* B2 HgLi: DFT (LDA) formation energy -0.47 eV/atom [expt.: formation enthalpy = -88 kJ/mol]